* Si(100)-(2×1), with one H on each dimer atom versus amorphous Si3N4 with 4.3 NH2 and 4.3 NH per nm², initial uptake of Si2Cl6 with no inhibitor, precursor at 10 Pa: transition-state theory on ωB97M-V//r2SCAN+rVV10 (no better than guessing on published processes) (remark: r2SCAN+rVV10 missed its lab check on sticking probabilities; first steps on ideal surfaces, not a film's selectivity; one patch of a glass that a learned potential made; the limits are for a further step that takes 1 s or no time; the slab has a lower form; this approach missed its lab check on selectivity) lower limit of log10 of the uptake rate on H-terminated Si over that on Si3N4 (250 °C) -17.5, lower limit of log10 of the uptake rate on H-terminated Si over that on Si3N4 (400 °C) -13.2, lower limit of log10 of the uptake rate on H-terminated Si over that on Si3N4 (550 °C) -10.5, upper limit of log10 of the uptake rate on H-terminated Si over that on Si3N4 (250 °C) -14.2, upper limit of log10 of the uptake rate on H-terminated Si over that on Si3N4 (400 °C) -10.6, upper limit of log10 of the uptake rate on H-terminated Si over that on Si3N4 (550 °C) -8.4